DFT results

* Al₃InSb₂As₂ (R3m, #160): r2SCAN+D3(BJ) mean electron effective mass 0.09 electron masses